Task: estimate the DFT (r2SCAN) result for Fe3Co2 (R-3m).
Answer: imaginary part of the interband dielectric function at 3 eV 17 and imaginary part of the interband dielectric function at 5 eV 5.2

Q: What does r²SCAN shifted to the HSE06 gap give for rhombohedral Ge(SO₄)₂ (R3)?
A: The E_onset (direct absorption, α = 1/μm) is 5.46 eV, the calculated absorption onset relative to the band gap is 0.45 eV, the E_onset (direct absorption, α = 10/μm) is 6.56 eV, the linear absorption coefficient (direct transitions, 589 nm) is 0.00 per μm and the theoretical maximum power conversion efficiency of a 0.5 μm thick solar cell from direct absorption is 0.0 %.

Q: What does DFT (r2SCAN) give for tetragonal LaRhPdAs₂ (P4/nmm)?
A: The 5d-projected electron count per La site in the occupied bands is 2.1, the occupied La 5d band center relative to the Fermi level is -2.70 eV, the 4f-projected electron count per La site in the occupied bands is 0.2, the occupied La 4f band center relative to the Fermi level is -1.88 eV, the 4d-projected electron count per Rh site in the occupied bands is 8.3 and the occupied Rh 4d band center relative to the Fermi level is -3.08 eV.

Q: What does DFT (r2SCAN) give for tetragonal ZrCo₄Al₈ (I4/mmm)?
A: The K0 is 156 GPa.

Q: What does DFT (r2SCAN) give for orthorhombic BaMg₅Au₃ (Cmcm)?
A: The elastic constant C11 is 66.4 GPa, the elastic constant C12 is 40.2 GPa, the elastic constant C13 is 44.7 GPa, the elastic constant C22 is 91.8 GPa, the elastic constant C23 is 36.9 GPa and the elastic constant C33 is 71.8 GPa.

Task: estimate the DFT (r2SCAN) result for monoclinic Y₂FeCoGe₂C (Cm).
Answer: K0 108 GPa

Q: What does DFT (r2SCAN) give for tetragonal Ti₂Ni₉Pd (P4/mmm)?
A: The volume per atom is 11.5 Å³/atom.

Q: What does DFT (r2SCAN) give for cubic RhPd₃ (Pm3̄m)?
A: The volume per atom is 14.8 Å³/atom.